DFT results

r2SCAN+rVV10 predicts that AlMe3 adsorbed on amorphous SiO2 with 4.1 OH per nm² (non-dissociative adsorption, θ = 0.69 nm⁻²) (remark: one small patch, and a learned potential made the glass; the surface is metastable, as it has a lower form; at best metastable, as a reacted form is lower in r2SCAN+rVV10) has an adsorbate net charge from Bader analysis of 0.03 e and a ΔE_vac on adsorption of 0.50 eV. rev-vdW-DF2 gives H2 adsorbed on Ir(111) precovered with 2.5 (EtCp) per nm² (1.61 nm² cell) (remark: it may split as it lands) a q_ads (Bader) of -0.01 e, a ΔΦ (after minus before adsorption) of 0.03 eV and a top harmonic vibrational frequency of the adsorbed species of 4223 cm-1. rev-vdW-DF2 predicts that CH3C(CH)OH adsorption on Si-terminated MnP-type RhSi(011), axes ordered b < a < c has a q_ads (Bader) of -0.68 e, a work function shift on adsorption at 1 adsorbate per 1.58 nm² of -0.16 eV and a top harmonic vibrational frequency of the adsorbed species of 3127 cm-1. rev-vdW-DF2 predicts that BH3 adsorbed on Mo(110) already carrying 8.0 O adatoms per square nanometre (surface cell area 1.12 nm²) (remark: the layer rearranges into a higher form than its reference, and a lower one may exist) has a q_ads (Bader) of -0.61 e, a ΔΦ (after minus before adsorption) of 0.06 eV and a top harmonic vibrational frequency of the adsorbed species of 2237 cm-1.